Simulation summary

## barium zinc oxide Ba₃Zn₂O₅ (space group Immm)
DFT (PBEsol) results
GH: 38.60 GPa
E_VRH: 101.5 GPa
ν_VRH: 0.314
isotropic aggregate VP: 4.761 km s⁻¹
transverse sound velocity vt of the polycrystalline aggregate: 2.477 km s⁻¹

## Sc3RhNi2 (space group P4/mmm)
vdW-DF2 results
density of electronic states g(E) within roughly 0.2 eV on either side of the Fermi level: 0.671 states/eV per atom
GH: 40.87 GPa
E_VRH: 108.6 GPa
single-crystal elastic constant C11: 163.4 GPa
single-crystal elastic constant C12: 74.89 GPa
single-crystal elastic constant C13: 79.11 GPa

## CdMgZnSSe₂ (space group Cc), under uniaxial strain of +1.5% in the [010] direction, other dimensions fixed
DD-r²SCANH results
calculated Eg^dir: 3.192 eV

## Hf₃S₂Se₃Te (space group P3m1), (0001) plane strained biaxially by -0.8%
HSE06+D3(BJ) results
average volume per atom: 23.3 Å^3/atom